Simulation summary

Sn2HgBi2 (P-1) was studied in DFT-LDA, where its electronic density of states near the Fermi level (within about 0.2 eV) equals 0.479 states/eV per atom.
A free-standing 2D crystal of Zr2TaSnSe8 (Pm) (1 layer) was studied in HSE06+D3(BJ), where its electronic density of states near the Fermi level (within about 0.2 eV) equals 0.217 states/eV per atom.